crystal & symmetry & case & method & remark & maximum zone-center phonon frequency (no LO-TO splitting) [cm^-1] \\
\hline
ordered In0.25Sc0.25Al0.5N & #156 & under 3 GPa & DFT-r2SCAN & without LO-TO splitting & 788 \\